Calculated properties

Within r2SCAN+rVV10, NaSbSe2 (C2/c) is found to have a V/N of 26.4 Å³/atom.